First-principles data

TM predicts that Nb3B2 in P4/mbm has an average DOS within approximately ±0.4 eV of the Fermi level of 0.315 states/eV per atom.
DFT-HSE06 predicts that InAl2NAs2 in Cm has an average DOS within approximately ±0.4 eV of the Fermi level of 0.032 states/eV per atom.
DFT-r2SCAN gives BaMgAu2Cd in C2 an average DOS within approximately ±0.4 eV of the Fermi level of 0.465 states/eV per atom.
DFT-PBEsol predicts that Hf substituting for Ti in TiTaCr4 in F-43m (1 in 4) has an average DOS within approximately ±0.4 eV of the Fermi level of 0.770 states/eV per atom.
TASK predicts that Ga2AlN2P in P3m1 has an average DOS within approximately ±0.4 eV of the Fermi level of 0.049 states/eV per atom.
DFT-PBEsol gives the point defect Cd_Pd in MgPd3Au3 in P6_3/m (1-in-12 replacement) an average DOS within approximately ±0.4 eV of the Fermi level of 0.357 states/eV per atom.
HISS gives the point defect Bi_Ni in A15 V3Ni (1-in-8 replacement) an average DOS within approximately ±0.4 eV of the Fermi level of 0.647 states/eV per atom.
optB88-vdW gives a neutral Te vacancy in HfTe2 in P-3m1 (under -2.4% of biaxial strain in the (0001) plane, 27-atom cell) (remark: doubtful) an average DOS within approximately ±0.4 eV of the Fermi level of 0.432 states/eV per atom.
DFT-r2SCAN predicts that the point defect Hf_Ta (site 2 of 3) in Ta6NbN7 in Pm (1-in-12 replacement) has an average DOS within approximately ±0.4 eV of the Fermi level of 0.233 states/eV per atom.
DFT-r2SCAN gives ScGe2BiTe5 in R3m an average DOS within approximately ±0.4 eV of the Fermi level of 0.214 states/eV per atom.
DFT-HSE06 predicts that a neutral N vacancy (site 2 of 3) in Ta4WC2N3 in Cm (30-atom cell) has an average DOS within approximately ±0.4 eV of the Fermi level of 0.262 states/eV per atom.
r²SCAN+SOC gives Hf2Nb2C3 in P-1 an average DOS within approximately ±0.4 eV of the Fermi level of 0.305 states/eV per atom.